Compound; System; Functional; Remark; Ionization energy [eV]
MoSe2 (molybdenum(IV) selenide); two-dimensional crystal, on the lattice of MoS2; GGA-PBE; -; 5.2
BiIn2SbTe6; two-dimensional crystal, -1% uniaxial strain along a shortest lattice vector; GGA-PBEsol; doubtful; 5.2
WMoO6; sheet; r2SCAN meta-GGA; doubtful; 9.1
WTe2 (tungsten(IV) telluride); two-dimensional crystal, +1% biaxial strain in its plane; HSEsol; -; 5.1
In2TeSe; two-dimensional crystal, +2% uniaxial strain in its plane, at right angles to a shortest lattice vector, other dimensions held; HSE06 hybrid DFT; doubtful; 5.8
AuBr (aurous bromide); two-dimensional crystal; TPSS; -; 5.4
Hf2ZrS6; two-dimensional crystal, +1% biaxial strain in its plane; GGA-PBE; -; 6.4
HfZrP2Br2; two-dimensional crystal, on the lattice of HfZrP2Cl2; GGA-PBE; doubtful; 6.5
PbSe (lead monoselenide); two-dimensional crystal, +2% biaxial strain in its plane; DFT-LDA; -; 4.8
GaTe (gallium monotelluride); two-dimensional crystal, on the lattice of GaSe; PBE+D4; -; 4.3
CdZnCl4; two-dimensional crystal, +0.5% biaxial strain in its plane; GGA-PBE; -; 7.9
SnBiSbTe4; two-dimensional crystal, +3% uniaxial strain in its plane, at right angles to a shortest lattice vector; DFT-LDA; -; 5.3
W2Se3Te; two-dimensional crystal, +3% uniaxial strain in its plane, at right angles to a shortest lattice vector; HSE06@PBE; doubtful; 5.3
MoTeSe; two-dimensional crystal; r²SCAN+rVV10; -; 5.2
GaSe; sheet, +2% biaxial strain in its plane; HSE06 hybrid DFT; -; 6.3
WSTe; sheet, -1% biaxial strain in its plane; GGA-PBEsol; doubtful; 4.4